Simulation summary

r2SCAN run on zincite (OZn), F atom occupying an O lattice site complexed with an O monovacancy, charge +1, atom: Zn with 2 O at 1.97 Å, 1 F at 2.32 Å and 1 Zn at 2.69 Å, 1.6 Å from the defect finished: net Bader charge on Zn in the ground state = 0.81 e, shift in the QTAIM atomic charge of Zn from its value in the defect-free crystal = -0.46 e
r2SCAN on r2SCAN+rVV10 geometries run on bare non-crystalline InGaZnO4, surface Zn atom (bonded to 3 O; 3.0 Å below the surface's top heavy atom) (remark: one small patch, and a learned potential made the glass) finished: Zn Bader charge (ground state) = 1.31 e, Bader atomic charge q(Zn) in the core-hole final state, hole charge counted = 1.89 e